First-principles data

Compound  Symmetry  Case  Method  Remark  Computed band gap [eV]
LaNbO6Pb2  C2/m, monoclinic  -  evGW@r2SCAN  doubtful: the k-mesh, or the interpolation on it, may be too coarse  2.82
PtAgCuAl  Pmmm  +1.6% biaxial strain in the (001) plane, other dimensions held  DFT (PBEsol)  -  0.00
MgBeGe2P4  I-4  on the lattice of MgBeSi2P4  r2SCAN meta-GGA  -  1.40
CuNb13O33  C2/m, monoclinic  (100) biaxial strain, ε_∥ = +4.5%, ε_⊥ = 0  HSE06 hybrid DFT  -  2.06
Ge6S2SeTe3  C2/m, monoclinic  -  GW (G0W0 from HSE06)  -  0.30
Cu4Hg5Mn  P4/mmm, tetragonal  (001) biaxial strain, ε_∥ = +2.4%, ε_⊥ = 0  DFT (PBEsol)  -  0.00
C5H7N11O6  P-1, triclinic  at 4 gigapascals  HSE06+D3(BJ)  -  2.98
CaPdSn2  Cmcm, orthorhombic  at 6 gigapascals  r2SCAN-L  -  0.00